Computed values

Crystal & Symmetry & Theory & Remark & Result \\
\hline
NbFeB₃ & Cmcm & r2SCAN meta-GGA & - & log-log slope of magnetic moment versus volume 3.39; bulk modulus −V(∂P/∂V) 253 GPa \\
MnV₃O₉ & C2/c & r2SCAN+U & - & average electron effective mass 16.00 m_e \\
Y₃RuRh & P2₁/c & r2SCAN meta-GGA & - & average volume of yttrium atoms by Bader partitioning 17.4 Å³; average volume of ruthenium atoms by Bader partitioning 30.7 Å³; average volume of rhodium atoms by Bader partitioning 32.9 Å³ \\
CaNiRhP₂ & I-4m2 & r2SCAN meta-GGA & - & Fermi-level DOS projected onto Ca 3d orbitals (per eV per Ca atom) 0.28; Fermi-level DOS projected onto Ni 3d orbitals (per eV per Ni atom) 0.87; Fermi-level DOS projected onto Rh 4d orbitals (per eV per Rh atom) 0.74; Fermi-level DOS projected onto P 3p orbitals (per eV per P atom) 0.29 \\
rock-salt TmP & - & r2SCAN meta-GGA & - & Fermi-level DOS projected onto Tm 5d orbitals (per eV per Tm atom) 0.076; Fermi-level DOS projected onto P 3p orbitals (per eV per P atom) 0.076 \\
Ni₈Ir₂Zn & C2/m & r2SCAN meta-GGA & metallic, and in good metals electrons carry most of the heat & K/μ 2.21; speed of sound (longitudinal) 5.47 km/s; transverse elastic wave velocity vt 2.91 km/s; average elastic wave velocity vm 3.25 km/s; ΘD 429 K; amorphous limit of the lattice thermal conductivity 1.2 W/m·K \\
Au5Zn4Sn & P4/mmm & r2SCAN meta-GGA & - & average volume per atom 16.9 Å³ per atom \\
C4H2O4 & P21/m & HSE06 hybrid DFT & - & theoretical min. direct gap 4.35 eV; theoretical band gap including spin-orbit coupling 4.11 eV \\
CsIn2Cl3 & Pmc21 & r2SCAN+rVV10 & - & average volume of cesium atoms by Bader partitioning 37.4 Å³; average volume of indium atoms by Bader partitioning 28.0 Å³; average volume of chlorine atoms by Bader partitioning 33.6 Å³ \\
C₁₆H₁₃N₃O & Pc & r2SCAN+rVV10 & - & heat of formation -0.08 eV/atom \\
CuSbSe₂ & Pm & r2SCAN+rVV10 & - & absorptance averaged over the solar spectrum in the opaque limit 57 %; T_lum (film thickness 10 nm) 31 %; hyperbolic bandwidth 0.00 eV; interband ε2 averaged over 800–2500 nm 13 \\
CuAgAuZn2 & Cmcm & r2SCAN meta-GGA & - & copper 3d occupation number per atom 9.8; Cu 3d-band center vs. EF (occupied states) -2.91 eV; silver 4d occupation number per atom 9.9; Ag 4d-band center vs. EF (occupied states) -5.31 eV; gold 5d occupation number per atom 9.8; Au 5d-band center vs. EF (occupied states) -5.29 eV \\